According to rev-vdW-DF2, 3R-MoTe2 (at 1 GPa) has an enthalpy relative to the trigonal prismatic 2H phase of 3.79 meV atom⁻¹.